r²SCAN predicts that O vacancy with 2 added H atoms near the monoclinic HfO2(001)/amorphous SiO2 interface (at a depth of 6.2 Å in amorphous SiO2 from interface 1) (remark: one site in one model; not checked against measurements) has a binding energy (positive if bound) relative to 2 separate atoms of interstitial H 3.2 Å into the amorphous SiO2 (Fermi level at mid-gap of monoclinic HfO2) of -0.71 eV and a binding energy (positive if bound) relative to 2 separate atoms of interstitial H 3.2 Å into the amorphous SiO2 (Fermi level at the CBM of monoclinic HfO2) of 1.05 eV.